First-principles data

We ran HSE on W5O2N6 in P63mc, #186 and found that its calculated Eg is 0.3 eV. We ran GGA-PBEsol on a (210) slab of Co-Zn compound CoZn in Pnma, #62 and found that its surface energy is 1.8 J m-2. When the Sc-V-Fe compound Sc3VFe5 in C2/c, #15 (double counting: fixed, bands: pbesol, kelvin: 600) is calculated with PBEsol+DMFT at 600 K with a fixed double counting, paramagnetic, the DMFT-calculated electronic gap of the paramagnet is 0.0 eV, the DMFT mass enhancement 1/Z is 2.10, the DMFT Sommerfeld coefficient per mole of formula units is 91.6 mJ/(mol K²), the DMFT long-time local moment along one axis in the paramagnetic state, maximum over sites is 1.02 Bohr magnetons and the highest DMFT-calculated instantaneous local moment along the quantization axis is 2.06 Bohr magnetons. When potassium lithium magnesium telluride (KLiMgTe2) in I-4m2, #119 is calculated with HSE, the calculated Eg is 3.0 eV. When AgCrF7 in P21/c is calculated with r²SCAN+U+rVV10, the atomic volume is 13 Å³/atom. When ruthenium oxide (Ru3O8) in P21/c, #14 is calculated with r²SCAN+U, the enthalpy of formation is -0.7 eV/atom. When strontium chromite in C2221, #20 is calculated with r²SCAN+U, the maximum atomic magnetic moment μ_max is 1.59 Bohr magnetons, the Js is 0.00 T and the energy gain of the FM state over the most stable alternative spin configuration is -21.6 meV per magnetic atom. Experimentally, SrCrO3 (tetragonal perovskite, P4/mmm) has an ordered moment of 0.8 μB (for Cr, minority tetragonal phase). When silver aluminum sulfide (Ag5AlS4) in Pc, #7 is calculated with r²SCAN+rVV10, the calculated minimum direct energy gap is 1.36 eV.